Computed values

intermetallic Cu$_{2}$MnSn [Cmcm, No. 63], under biaxial strain of -0.75% in the (100) plane by WC => DOS near E$_{F}$ (about ±0.2 eV) 0.512 states/eV per atom, spin polarization around the Fermi energy -26.43 %, maximum local spin moment 3.426 μ_B; vs measured: unstrained Cu2MnSn (Heusler, Fm-3m): ordered moment = 4.1 μB (for Mn)
cubic Laves phase NbCr$_{2}$, under biaxial strain of +2% in the (001) plane by WC => DOS near E$_{F}$ (about ±0.2 eV) 1.092 states/eV per atom